Simulation summary

Task: estimate the r2SCAN meta-GGA result for substitutional N on an O site with added F near the amorphous SiO2/amorphous InGaZnO4 interface (distance from interface 1 into the amorphous InGaZnO4: 1.3 Å) (remark: one site in one model; shallow levels aren't counted; includes a wider rearrangement of the stack; its depth differs with its charge).
Answer: most stable defect charge state with the Fermi energy at the amorphous InGaZnO4 valence-band edge 6 e and stable charge q with the Fermi energy at the amorphous InGaZnO4 conduction-band edge -1 e

Q: What does TASK give for C on O's site near the interface of amorphous HfO2 on amorphous InGaZnO4 (0.9 Å into the amorphous InGaZnO4 from interface 1) (remark: one site in one model; shallow levels aren't counted; includes a wider rearrangement of the stack; its depth differs with its charge)?
A: The most stable defect charge state with the Fermi energy at the amorphous InGaZnO4 valence-band edge is 6 e and the stable charge q with the Fermi energy at the amorphous InGaZnO4 conduction-band edge is 4 e.

Task: estimate the HISS result for V_O with added N near the a-Al2O3/a-InGaZnO4 interface (distance from interface 2 into the amorphous InGaZnO4: 6.6 Å) (remark: one site in one model; shallow levels aren't counted; the defect moves or rebonds away from this site; includes a wider rearrangement of the stack; a more oxidized form may be more stable).
Answer: most stable defect charge state with the Fermi energy at the amorphous InGaZnO4 valence-band edge 5 e and stable charge q with the Fermi energy at the amorphous InGaZnO4 conduction-band edge -1 e